Computed values

Formula, System, Method, Remark, Ionization energy without geometry relaxation [eV], Adiabatic ionisation energy [eV]
gaseous Mo(iPrCp)2H2, name: dihydridobis(isopropylcyclopentadienyl)molybdenum, ωB97M-V//ωB97X-D3(BJ), not checked against measurements, 6.09, 5.92